| Crystal | Symmetry | System | Theory | Remark | Result |
|---|---|---|---|---|---|
| post-reaction complex for the gas-phase silyl transfer Rh(CH2CHCH2)3 + Si2Cl6 → Rh(CH2CHCH2)2(SiCl3) + SiCl3CH2CHCH2 | - | singlet spin state | ωB97X-D3(BJ) | - | entropy with respect to the infinitely separated reactants (298 K, 1 bar) -196.9 J/(mol K); Hirshfeld fragment charge (first reactant) 0.21 e |
| Q³ α-cristobalite SiO2(101) surface (4.9 SiOH nm⁻²) | - | band of the Si-O stretch of OH bonded to Si and Sn (one mode per cell) at the reacting site after the step Sn-O-H* + HfCl4 → Sn-O-HfCl3* + HCl (earlier: SnCl4 binds at O-H and loses Cl as HCl, then H2O replaces the grafted group's Cl with OH, releasing HCl (three times)), lateral cell size 1.6 nm² | r2SCAN+rVV10 | the product may have lower forms | mean length of the bonds involved in the stretch 1.692 Å; Cartesian spring constant between the bonded atoms along the internuclear axis 16.5 eV/Å² |
| nickel cluster (n = 5) on a bare RuO2(110) substrate | - | adsorbed without reacting with the surface | r2SCAN+rVV10 | this method missed its lab check; the slab's magnetism may be an artefact | relative energy of the upright or heaped isomer with respect to the flat-lying isomer -0.03 eV |
| a-GaZnO (Ga:Zn = 5:1) | - | O atom (bonded to 3 Ga; 2.60 Å from the defect) at an O vacancy (charge +2; the missing O was bonded to 3 Ga; nearest metals Ga at 1.8 Å, Ga at 1.9 Å, Ga at 2.6 Å, Ga at 3.2 Å and Ga at 3.3 Å) | LAK on r2SCAN geometries | such values missed their lab check; a learned potential made the glass; includes a lasting rearrangement of the glass | ¹⁷O C_Q 5.32 MHz |
| bare Rh(111) | - | surface Rh atom (bonded to 9 Rh, and to C of the adsorbate; 0.2 Å above the adsorbate-free surface's top heavy atom; one of 2 alike) beside the adsorbed product of the step ZnEt* → Zn* + Et* (earlier: ZnEt2 dissociates at its bond to Et), coverage 1.01 per nm² | PBEsol ΔSCF on r2SCAN+rVV10 geometries | its lab check passed, but had no case like this; the product may have lower forms | Rh 3d5/2 binding energy (referenced to the Fermi level, calibrated to one measured line) 307.05 eV; Rh 3d5/2 relative binding energy (substrate line set to zero) -0.17 eV |
| hydroxylated (0001) face of hexagonal-phase La2O3 in a rearranged configuration with OH, after exchanging 10.0 OH per square nanometer for bromine | - | reaction OH(surface) + HBr(g) → Br(surface) + H2O(g), lateral cell area of 1.20 nm² | HSE06//r2SCAN+rVV10 | not checked against measurements; a rebuilt layer, which a real surface needn't reach | average reaction energy from 7.5 per nm² to this coverage -0.76 eV |
| bare m-ZrO2(-111) surface | - | surface Zr atom (bonded to 6 O, and to F of the adsorbate; 0.8 Å below the adsorbate-free surface's top heavy atom) beside intact adsorbed HF, surface coverage 0.75 nm⁻² | PBEsol ΔSCF on r2SCAN+rVV10 geometries | its lab check passed, but had no case like this; at best metastable, as a reacted form is lower; less sure for a transition metal in a compound | Zr 3d5/2 relative binding energy (substrate line set to zero) 0.08 eV |
| amorphous indium gallium zinc oxide with an atomic ratio of In:Ga:Zn = 4:2:3 | - | Zn atom (neighbours O at 1.94, 1.95, 1.98 and 2.35 Å; nearest metal Ga at 2.87 Å; 1.92 Å from the defect) at an O vacancy with one H 3.1 Å away (charge 0; as H on metal; the missing O was bonded to 1 In, 1 Ga and 2 Zn; the metals nearest to the vacant site are Zn at 1.9 Å, In at 2.2 Å, In at 2.4 Å, Ga at 2.7 Å and Ga at 3.4 Å) | r²SCAN | a learned potential made the glass; it may ionize in a larger cell; this form is never the stable one in HSE06 | s-projected atomic spin population (PAW sphere) 0.017 electrons; l = 1 projected spin population in the atom's PAW augmentation sphere 0.013 electrons; d-orbital spin population in the atom's PAW sphere 0.006 electrons |
| ZrSi2 | Cmcm | W migration by the vacancy mechanism, on Zr's site, paired with a vacancy of Zr, axes c < a < b | r²SCAN | - | q_Bader(W) at the transition state 0.07 e; m_W at the TS 0 μ_B; V_rel (saddle point) 0.3 Å³; nearest tungsten-silicon distance at the transition state 2.38 Å |
| parallel bilayer of boron phosphide in Ab Bc stacking | - | stacking notation starts at the bottom, capitals mark anions | HSE06-D3(BJ) on r2SCAN+rVV10 geometries | not checked against measurements | electrostatic potential offset between vacuum plateaus (top minus bottom) 151.1 mV |
| the transition state of the gas-phase ligand exchange Rh(CH2CHCH2)(CO)2 + GeH4 → RhH(CO)2 + GeH3CH2CHCH2 | - | singlet path, step 2 of 2 | ωB97X-D3(BJ) | - | imaginary frequency magnitude 186 cm^-1; r_Rh–Ge (extra reactant–reactant bond) 2.63 Å; MBO of the extra Rh–Ge bond between the two reactants 0.40; Hirshfeld fragment charge (first reactant) 0.09 e |
| hafnium oxide | P4_2/nmc | Hf-site vanadium | G0W0 from r2SCAN + r2SCAN relaxation energies | less sure for a partly filled d or f shell; a charge may not be stable; the host's gap may be too narrow; not converged with the cell's size; not checked against measurements | (+/0) donor level above the valence band 2.87 eV |
| 4H-SiC(0001) surface with every top-layer Si capped by one H, after 6.1 H per nm² are exchanged for Cl | - | lateral cell area of 0.98 nm² | HSE06//r2SCAN+rVV10 | on the hexagonally stacked one of this polytype's two terraces; r2SCAN+rVV10 missed its lab check on level shifts | VBM of the upper half of the slab vs. vacuum -7.46 eV; conduction band minimum of the slab's upper half relative to vacuum -3.83 eV |
| bare (0001) surface of α-Al2O3 | - | surface Al atom (bonded to 3 O, and to Cl of the adsorbate; 0.3 Å above the adsorbate-free surface's top heavy atom) beside intact adsorbed SiH3Cl, surface coverage 0.73 nm⁻² | HSE06 ΔSCF on r2SCAN+rVV10 geometries | its lab check passed, but had no case like this; partly dissociated, with a bond stretched by over 18%; at best metastable, as a reacted form is lower; a bond of the surface opens | Al 2p3/2 relative binding energy (substrate line set to zero) -0.24 eV |
| one palladium atom adsorbed on a 1T-phase HfS2 monolayer | - | - | rev-vdW-DF2 | the same calculation in r2SCAN+rVV10 missed its lab check on metal adatoms | E_ads (vs. isolated atom, negative = bound) -3.402 eV |
| c-silicon | - | O_i–Al_Si pair, spin-polarized, total moment 0 μB at charge state +1 and 1 μB at charge state 0 | r²SCAN | one charge is never the lowest (negative U); one charge would lose its carrier to a band; from an extrapolated curve; such values missed their lab check | structural relaxation energy of the q = +1 state from the atomic positions of the q = 0 state 0.29 eV; structural relaxation energy of the q = 0 state from the atomic positions of the q = +1 state 0.95 eV |